Sr8Bi11TaO38 in P2 by r2SCAN meta-GGA → theoretical Eg^SOC 0.86 eV